First-principles data

Cl_Ti defect 0.2 Å beneath the Si/Ti-terminated (0001) surface of Ti5Si3, Cl relaxes off the site | RPBE on rescaled rev-vdW-DF2 geometries (remark: the same calculation in rev-vdW-DF2 missed its lab check on pure metals; reference state: not fully relaxed) | segregation energy (from the like site 5.1 Å deep, negative if this site is favored) -2.76 eV